Calculated properties

[DFT-PBEsol] Mo₃SeS₅, 2D sheet: lattice parameter a = 5.472 Å, mean nearest-neighbour (NN) spacing = 2.404 Å, thickness excluding van der Waals radii = 3.277 Å, mean Mo–neighbor distance (6 nearest neighbors) = 2.412 Å
[DFT-PBEsol] tetragonal Hf₂ZrTiN₄ (space group I4/mmm, no. 139), C(N) (next to 2 Hf, 2 Ti and 2 Zr), 1-in-16 replacement: lattice parameter a = 4.458 Å, lattice parameter c = 8.912 Å, ⟨d_NN⟩ (dopant site, 6-fold coordination) = 2.202 Å, ΔV/V (per-atom volumes) = 0.482 %
[PBE+D3(BJ)] tetragonal LaOI (space group P4/nmm, no. 129): lattice parameter a = 4.144 Å, lattice parameter c = 8.992 Å, ρ_calc = 6.061 g cm⁻³, mean nearest-neighbour (NN) spacing = 2.751 Å, mean spacing of neighbouring layers = 8.992 Å [measured: a = 4.144, c = 9.126 Å (PbFCl type)]
[DFT-PBE] hexagonal ScZnSi (space group P-6m2, no. 187), Ti(Sc), dopant: Ti, 16.7%: lattice parameter a = 4.174 Å, lattice parameter c = 3.216 Å, ⟨d_NN⟩ (dopant site, 12-fold coordination) = 2.878 Å, ΔV/V (per-atom volumes) = -2.350 %
[DFT-PBEsol] monoclinic Cd₂Zn₃SeTe₄ (space group Cm, no. 8): lattice parameter a = 7.534 Å, lattice parameter b = 4.350 Å, lattice parameter c = 18.01 Å
[DFT-PBEsol] Pt3Ge2 (space group Cmcm), Bi substituting for Ge (7-fold site), 8.33% Bi: lattice parameter a = 3.489 Å, lattice parameter b = 12.34 Å, lattice parameter c = 7.612 Å, ⟨d_NN⟩ (dopant site, 7-fold coordination) = 2.728 Å, ΔV/V (per-atom volumes) = 2.484 %
[rev-vdW-DF2] rhombohedral ScGeSbTe₄ (space group R3m, no. 160), Ga(Ge), 1-in-4 replacement: lattice parameter a = 4.170 Å, lattice parameter c = 41.28 Å, ⟨d_NN⟩ (dopant site, 6-fold coordination) = 2.932 Å, ΔV/V (per-atom volumes) = -0.693 %
[rev-vdW-DF2] orthorhombic FeCoSeTe (space group Pmm2, no. 25): lattice parameter a = 3.716 Å, lattice parameter b = 3.723 Å, lattice parameter c = 5.653 Å, ρ_calc = 6.823 g cm⁻³, mean nearest-neighbour (NN) spacing = 2.334 Å, mean spacing of neighbouring layers = 5.653 Å